Calculated properties

formula, system, functional, remark, result
p(2×1)-O/Mo(110) with O at 0.5 ML in 3-fold hollow sites, "one impact of a neutral 50 eV Ar atom, 0° incidence, targeted 0.1 Å from the highest atom, which is O, passing 0.10 Å from O 1.1 Å over the top and 1.65 Å from Mo level with the top, 0 K slab", r²SCAN molecular dynamics, "one trajectory, not a mean", maximum depth d_max of Ar below the topmost host atom (negative above it) -1.13 Å; smallest projectile–Mo internuclear distance during the collision 2.14 Å; smallest projectile–O internuclear distance during the collision 1.21 Å; maximum Mo recoil energy in the slab 16.69 eV; maximum O recoil energy in the slab 32.95 eV
bare Cu(111), "one impact of a neutral 50 eV Ar atom, incident at 30° from the normal, on a line that passes 0.44 Å from Cu at the top and 1.77 Å from Cu at the top, slab at 0 K", r²SCAN molecular dynamics, "one trajectory, not a mean", maximum depth d_max of Ar below the topmost host atom (negative above it) -1.09 Å; smallest projectile–Cu internuclear distance during the collision 1.26 Å; maximum Cu recoil energy in the slab 32.44 eV